Calculated properties

When monoclinic Zn4SSeTe2 [Cm, no. 8] is calculated with r²SCAN, the electron effective mass is 0.15 m_e. We ran HISS+SOC on AgAsO<sub>3</sub> [#12] and found that its electron effective mass is 0.35 m_e. We ran GGA-PBEsol on Sc<sub>2</sub>H<sub>2</sub>O<sub>2</sub>SeS [#6] and found that its electron effective mass is 1.80 m_e. We ran HSE on Cd<sub>2</sub>HgZnTe<sub>4</sub> [#6] and found that its electron effective mass is 0.08 m_e. When CsCd2BO3Cl2 [R32] is calculated with GGA-PBEsol, the electron effective mass is 0.52 m_e. When PoGa<sub>2</sub>Te<sub>4</sub> [#87] is calculated with DFT-LDA, the electron effective mass is 0.16 m_e. When ordered Al<sub>0.2</sub>Ga<sub>0.8</sub>N [#87] is calculated with GGA-PBEsol (remark: doubtful), the electron effective mass is 0.26 m_e. When Ba2AuAs [R3m] is calculated with HSE, the electron effective mass is 0.40 m_e. When Cd5ZnTe4Se2 [Cm] is calculated with DFT-LDA, the electron effective mass is 0.04 m_e. We ran PBEsol+D3(BJ) on SrMg<sub>2</sub>Sb<sub>2</sub>O<sub>8</sub> [#148] and found that its electron effective mass is 0.33 m_e. We ran r²SCAN on B<sub>5</sub>N<sub>2</sub>P<sub>2</sub>As [#119] and found that its electron effective mass is 0.29 m_e. We ran HSE12s on RbLiI2O6 [Pm] and found that its electron effective mass is 0.74 m_e. We ran TASK on Ca3Se2Te [P-3m1] and found that its electron effective mass is 0.40 m_e. When Cs2Rb4OTe2 [C2/m] is calculated with r2SCAN+D3(BJ)-ATM, the electron effective mass is 0.32 m_e. We ran TASK on Cd<sub>2</sub>Si<sub>2</sub>P<sub>3</sub>As [#5] and found that its electron effective mass is 0.35 m_e. We ran HSE06+D3(BJ) on TiSn2S5Se [P3m1] and found that its electron effective mass is 0.72 m_e. When Pb<sub>3</sub>HgS<sub>2</sub>Se<sub>2</sub> [#160] is calculated with r²SCAN, the electron effective mass is 0.24 m_e. When KRbMg3GeP4 [P2] is calculated with GGA-PBEsol, the electron effective mass is 0.42 m_e. We ran r²SCAN on Mg<sub>3</sub>ZnSi<sub>2</sub>O<sub>8</sub> [#166] and found that its electron effective mass is 0.37 m_e. When CaAg<sub>2</sub>Se<sub>2</sub> [#164] is calculated with r²SCAN, the electron effective mass is 0.14 m_e. When Sn2PtSe6 [P-31m] is calculated with rev-vdW-DF2, the electron effective mass is 0.12 m_e. When Mg2CdZn2S5 [I-4m2] is calculated with GGA-PBEsol, the electron effective mass is 0.20 m_e. We ran r²SCAN on Na2AuH5 [I4mm] and found that its electron effective mass is 0.45 m_e. We ran EV93 on HfZrSn<sub>2</sub>O<sub>8</sub> [#71] and found that its electron effective mass is 0.40 m_e.